[MACE-MPA-0 (machine-learned potential)] tetragonal Al5Co2Ni2Pt (space group No. 99), P4mm ordering, 27% unlike pairs: configurational energy relative to the ordered P4mm structure containing 9% unlike pairs = 2.164 meV per atom